According to PBEsol, AlB2-type hafnium diboride (space group P6/mmm) (+1.5% [0001] uniaxial strain) (remark: without LO-TO splitting) has a top zone-centre optical mode of 838 1/cm.
At the r2SCAN level, TiNb2TaC4 (space group P2/m) (+1.6% biaxial strain in the (010) plane) shows a length of lattice vector a of 5.522 angstrom, a unit-cell parameter b of 3.116 angstrom, a c-axis lattice parameter of 5.532 angstrom, a crystallographic density D_x of 8.556 g/cm3, an average nearest-neighbor distance ⟨d_NN⟩ of 2.224 angstrom and a minimum first-shell coordination distance d_min of Ta of 2.221 angstrom.
According to HSEsol, In3Ga2AlSb6 (space group C2) has a calculated E_g of 0.59 eV.
At the RPBE level, GeSc2SeTe3 (space group Imm2) shows a calculated E_g of 0.18 eV.